Simulation summary

Crystal & Case & Functional & Remark & Mean position of the majority-spin Mo d resonance in the conduction band with respect to the valence band top [eV] & Bottom of the majority-spin molybdenum d band within the conduction band above the valence-band edge [eV] & top of the majority-spin Mo d level in the conduction band above the valence band edge [eV] & Occupancy of the Mo d level in the conduction band, majority spin [%] & Mo character of the majority spin Mo d-derived conduction-band level [%] \\
\hline
Zn2SnO4 (P4122), with 12.5% of Sn replaced by Mo (1.5 × 10^21 cm^-3) & non-SOC calculation, ordered array of neutral impurities, host at its undoped r2SCAN lattice constants & HSE06 on r²SCAN geometries & not checked against measurements & 4.14 & 4.07 & 4.17 & 0.0 & 78 \\